DFT results

* TiCrGe (P-62m): r2SCAN enthalpy of formation -0.44 eV/atom
* Sc5Au4In (P4/mmm, #123): r2SCAN enthalpy of formation -0.79 eV/atom
* LiAgZnF4 (Imma, #74): r2SCAN enthalpy of formation -2.29 eV/atom
* Ti6CN (C2/m, #12): r2SCAN enthalpy of formation -0.77 eV/atom
* YV6Ge6 (Immm): r2SCAN enthalpy of formation -0.46 eV/atom
* SrZnIn2 (Cmcm, #63): r2SCAN enthalpy of formation -0.45 eV/atom
* Sc5Au4Al (P4/mmm): r2SCAN enthalpy of formation -0.78 eV/atom
* BaFe3As3 (P2_1/m, #11): r2SCAN enthalpy of formation -0.47 eV/atom
* Na2NiSi4O10 (P-1, #2): r²SCAN+U enthalpy of formation -2.73 eV/atom
* Pb2B5O9Br (Pnn2): r2SCAN enthalpy of formation -2.29 eV/atom
* Ti2Co3Sn2 (R3m, #160): r2SCAN enthalpy of formation -0.35 eV/atom
* Pd15Sn4Bi (P4/mmm, #123): r2SCAN enthalpy of formation -0.45 eV/atom
* Tl2ThI4Cl2 (C2/m): r²SCAN+rVV10 enthalpy of formation -1.38 eV/atom
* Li2AgIn (F-43m): r2SCAN enthalpy of formation -0.31 eV/atom
* VCr2Mn (F-43m, #216): r2SCAN enthalpy of formation -0.08 eV/atom
* Ba4Tc3O10 (I4/mmm): r2SCAN enthalpy of formation -2.48 eV/atom